Simulation summary

Ti3PdPt3AlGe4 [R3m] | r²SCAN | G 47 GPa | E 127 GPa
Ba$_4$TiBi$_4$ [P$\bar{4}$3n] | r2SCAN+rVV10 | G 15 GPa | E 39 GPa
Ti$_9$Ni$_2$Ru$_{18}$B$_8$ [P4/mbm] | r²SCAN | G 132 GPa | E 339 GPa
Sr$_3$LaO$_4$ [P4/mmm] | r2SCAN+rVV10 | G 63 GPa | E 157 GPa
NiPt$_3$ [P6$_3$/mmc] | r²SCAN | G 64 GPa | E 176 GPa
Sc3ThZrCN4 [C2/m] | r²SCAN | G 113 GPa | E 279 GPa
Cs2BaSrSi2Te6 [C2] | r²SCAN | G 9 GPa | E 22 GPa
TlAgZn$_2$Se$_4$ [I$\bar{4}$2m] | r²SCAN | G 19 GPa | E 51 GPa
LaMgSi [Pnma] | r²SCAN | G 36 GPa | E 89 GPa
ZrTaC2 [I41/amd] | r²SCAN | G 207 GPa | E 501 GPa
KRh6As4 [P-6m2] | LDA | G 76 GPa | E 201 GPa
NaLaTe$_2$ [R$\bar{3}$m] | r2SCAN+rVV10 | G 18 GPa | E 45 GPa
CsYScThTe$_2$ [P4mm] | r²SCAN | G 26 GPa | E 64 GPa
Mg2As2O7 [P21/c] | r²SCAN | G 62 GPa | E 152 GPa
BaGa2Se3S [Ama2] | r²SCAN | G 18 GPa | E 45 GPa
Cd$_2$Sb$_4$SiBr$_8$ [P3m1] | r2SCAN+rVV10 | G 8 GPa | E 21 GPa